DFT results

Q: What does r2SCAN meta-GGA give for an O atom (bonded to 2 Ga and 1 Zn; 2.39 Å from the defect) at an O vacancy (charge +2; the missing O was bonded to 2 Ga and 1 Zn; nearest metals Zn at 2.1 Å, Ga at 2.4 Å, Ga at 2.6 Å, Ga at 2.9 Å and Ga at 3.2 Å) in amorphous ternary oxide containing gallium and zinc in a mole ratio of 5 to 1 (remark: such values missed their lab check; a learned potential made the glass)?
A: The nuclear quadrupole coupling constant C_Q of ¹⁷O is 6.76 MHz and the electric field gradient asymmetry parameter is 0.22.

Q: What does HSE06 on r2SCAN geometries give for an O atom (bonded to 4 In; 3.43 Å from the defect) at an O vacancy (charge +2; the missing O was bonded to 4 In; nearest metals In at 2.0 Å, In at 2.3 Å, In at 2.5 Å, In at 2.6 Å and In at 3.1 Å) in non-crystalline In–Ga–Zn oxide with [In]:[Ga]:[Zn] = 4:1:1 (remark: such values missed their lab check; a learned potential made the glass; includes a lasting rearrangement of the glass)?
A: The nuclear quadrupole coupling constant C_Q of ¹⁷O is -3.00 MHz.

Q: What does HSE06 on r2SCAN geometries give for an O atom (bonded to 4 In; 3.87 Å from the defect) at interstitial H (charge -1; as H on metal; nearest metals Zn at 1.7 Å, In at 1.9 Å, In at 2.3 Å, In at 3.1 Å and In at 3.4 Å) in amorphous ternary oxide containing indium and zinc in a mole ratio of 5 to 1 (remark: such values missed their lab check; a learned potential made the glass; usually not the lowest form at this charge)?
A: The nuclear quadrupole coupling constant C_Q of ¹⁷O is 2.29 MHz.

Task: estimate the HSE06 on r2SCAN geometries result for an O atom (bonded to 4 Ga; 2.59 Å from the defect) at an O vacancy (charge +2; the missing O was bonded to 3 Ga; nearest metals Ga at 1.9 Å, Ga at 1.9 Å, Ga at 2.0 Å, Ga at 3.1 Å and Ga at 3.2 Å) in am-Ga$_2$O$_3$ (remark: such values missed their lab check; a learned potential made the glass).
Answer: nuclear quadrupole coupling constant C_Q of ¹⁷O -3.95 MHz

Q: What does LAK on r2SCAN geometries give for an O atom (bonded to 3 In at 2.11 to 2.20 Å) in non-crystalline In–Ga–Zn oxide with [In]:[Ga]:[Zn] = 3:2:1 (defect-free, quenched sample 8) (remark: such values missed their lab check; a learned potential made the glass)?
A: The nuclear quadrupole coupling constant C_Q of ¹⁷O is 5.08 MHz.

Q: What does LAK on r2SCAN geometries give for an O atom (bonded to 2 In, 1 Ga and 1 Zn; to 1 In, 1 Ga and 2 Zn without the defect; 2.00 Å from the defect) at an O vacancy with one H 4.0 Å away (charge +1; as H on metal; the missing O was bonded to 1 In and 2 Zn; the metals nearest to the vacant site are Zn at 1.8 Å, In at 2.2 Å, Zn at 2.3 Å, In at 2.8 Å and Ga at 3.1 Å) in InGaZnO$_4$ (amorphous, quench rate = 270 K/ps) (remark: such values missed their lab check; a learned potential made the glass; includes a lasting rearrangement of the glass)?
A: The nuclear quadrupole coupling constant C_Q of ¹⁷O is -2.40 MHz.

Q: What does HSE06 on r2SCAN geometries give for an O atom (bonded to 3 In and 1 Zn; 2.99 Å from the defect) at interstitial H (charge -1; as H on metal; nearest metals Zn at 1.7 Å, Zn at 1.8 Å, Zn at 2.8 Å, Zn at 3.0 Å and In at 3.0 Å) in non-crystalline In–Ga–Zn oxide with [In]:[Ga]:[Zn] = 1:1:2 (remark: such values missed their lab check; a learned potential made the glass; usually not the lowest form at this charge)?
A: The nuclear quadrupole coupling constant C_Q of ¹⁷O is 2.09 MHz.

Task: estimate the LAK on r2SCAN geometries result for an O atom (bonded to 2 In and 1 Ga; 2.17 Å from the defect) at an O vacancy holding two H (charge +2; as one H on metal and a hydroxyl; the missing O was bonded to 2 In and 1 Ga; nearest metals Ga at 1.8 Å, In at 2.1 Å, In at 2.5 Å, Ga at 2.9 Å and Zn at 3.1 Å) in non-crystalline In–Ga–Zn oxide with [In]:[Ga]:[Zn] = 2:3:1 (remark: such values missed their lab check; a learned potential made the glass).
Answer: nuclear quadrupole coupling constant C_Q of ¹⁷O 4.49 MHz